| Compound | System | Method | Remark | Segregation energy per Dy atom from the film center, negative if favored [eV per Dy] |
|---|---|---|---|---|
| slab model of the orthorhombic Pca21 ZrO2 (100) surface (free-standing, 6 cation layers) | polar axis ∥ c, uncapped, 1×2 cell, Zr-site Dy doping in the surface cation plane, 2 Dy and 1 O vacancy per 51 Å² | PBEsol on r²SCAN+rVV10 geometries | the same calculation in r2SCAN+rVV10 missed its lab check; the doped film is only metastable; the doped film is only metastable with the dopants in the middle; includes a rearrangement of a face with the dopants in the middle | -0.361 |